DFT results

a free-standing (101) film of 6 cation layers cut from tetragonal (P42/nmc) HfO2, indexed on a 3.6 × 3.6 × 5.2 Å cell, bare, doped with 1 Nb for Hf and 1 N for O per 45 Å² cell, dopants in the middle layers
functional: r2SCAN+rVV10
remark: not checked against measurements; the doped film is only metastable
distance between the closest pair of Nb and N atoms: 1.86 Å
avg. bond-vector change (far from dopants): 0.04 Å